Calculated properties

Q: What does DFT (r2SCAN) give for Au at the Σ5 (210)/[001] symmetric tilt GB in body-centred cubic Mo (one segregated atom for every 0.89 nm² of boundary) (remark: only its sign was checked against measurements)?
A: The Rice-Wang change in the work of separation per solute atom (negative if embrittling) (solute at its most stable site on either fracture surface) is -1.26 eV and the change in the work of separation per area (solute at its most stable site on either fracture surface) is -0.23 J/m².

Q: What does DFT (PBEsol) give for hydrogen solute at the Σ11[1-10](332) symmetrical tilt grain boundary in face-centered cubic copper (one segregated atom for every 1.20 nm² of boundary) (remark: only its sign in r2SCAN was checked against measurements)?
A: The Rice-Wang change in the work of separation per solute atom (negative if embrittling) (solute at its most stable site on either fracture surface) is -0.61 eV.

Q: What does RPBE give for Zr at the Mo(110)/TiN(111) coincidence interface with N-terminated TiN (interfacial solute density of one atom per 0.98 nm², 14:13 surface cells in coincidence at 0.8°, TiN side strained by 0.2% and -2.7%) (remark: the same calculation in r2SCAN missed its lab check; an idealized interface, with no sites tried inside the TiN; the fracture surfaces are metastable)?
A: The Rice-Wang change in the work of separation per solute atom (negative if embrittling) (solute on the TiN fracture surface) is -2.58 eV.